According to r2SCAN+rVV10 with HSE06 band edges, a rhombohedral Ba₃As₂O₈ (0001)/cubic Cu₂O (111) stack has a hole barrier from Ba₃As₂O₈ into Cu₂O of -2.69 eV and an electron barrier from Cu₂O into Ba₃As₂O₈ of 1.62 eV.
At the r2SCAN+rVV10 with HSE06 band edges level, a cubic AlP (111)B/orthorhombic Ag₃PSe₄ (010) stack, fit 2 shows a hole barrier from AlP into Ag₃PSe₄ of -0.455 eV and an electron barrier from Ag₃PSe₄ into AlP of 0.483 eV.
At the r2SCAN+rVV10 with HSE06 band edges level, an orthorhombic Ca₃SiO (001)/tetragonal MgF₂ (110) stack shows a hole barrier from Ca₃SiO into MgF₂ of 8.74 eV and an electron barrier from MgF₂ into Ca₃SiO of -0.340 eV.
According to r2SCAN+rVV10 with HSE06 band edges, a rhombohedral Y₆WO₁₂ (11-20)/monoclinic Ga₂O₃ (100) stack has a hole barrier from Y₆WO₁₂ into Ga₂O₃ of 1.58 eV and an electron barrier from Ga₂O₃ into Y₆WO₁₂ of 1.83 eV.